First-principles data

We ran HSE06 ΔSCF on r²SCAN+rVV10 geometries on a surface Ga atom (bonded to 3 O, and to F of the adsorbate; 1.2 Å below the adsorbate-free surface's top heavy atom) beside reacted HF (split into F (on Ga) and H (on O)) on amorphous InGaZnO4 bearing 6.9 OH groups per square nanometer (adsorption density 0.86 nm⁻²) (remark: its lab check passed, but had no case like this; one small patch, and a learned potential made the glass; the surface is metastable, as it has a lower form; other products may be lower) and found that its Ga 2p3/2 binding energy shift relative to the substrate peak is 0.67 eV. When a surface Ga atom (bonded to 3 N, and to N of the adsorbate; 0.1 Å below the adsorbate-free surface's top heavy atom) beside reacted SiMe3(NMe2) (split into C4H12NSi (on Ga and N) and CH3 (on Ga)) on clean GaN(10-10) (adsorption density 1.01 nm⁻²) is calculated with PBEsol ΔSCF on r²SCAN+rVV10 geometries (remark: its lab check passed, but had no case like this; other products may be lower), the Ga 2p3/2 binding energy shift relative to the substrate peak is 0.16 eV.